Computed values

## CaGa2SnO6 in R-3, rhombohedral
DFT-r2SCAN results
Pugh's ductility index (B/G): 1.93
compressional wave velocity: 6.34 km/s
transverse sound velocity: 3.51 km/s
mean sound velocity v_m: 3.91 km/s
Debye temperature: 496 K
theoretical minimum κ_L: 1.3 W/(m·K)